Computed values

Formula	Space group	Case	Functional	Remark	Result
Ti₂VMo₅	I4/mmm	substitutional niobium on the vanadium site (Nb(V)), 1/4 substitution	vdW-DF3-opt2	doubtful: it includes the strain energy of another functional's geometry	energy of substitution -0.1 eV
IrNiO₄	-	thin (010)-oriented layer, film thickness ca. 12 Å, Miller indices {110} referred to the underlying tetragonal lattice	vdW-DF-C09	-	magnetic moment 0.1 μ_B/atom
Pt₅Pd₄	Immm	(010) facet, 4.1 Å thick film	r²SCAN	-	surface formation energy 2.1 J m⁻²
Ba₃Mg₂Zn	P4/mmm	(101) facet, 11.7 Å thick film	LDA	doubtful: it includes the strain energy of another functional's geometry	surface formation energy 0.8 J m⁻²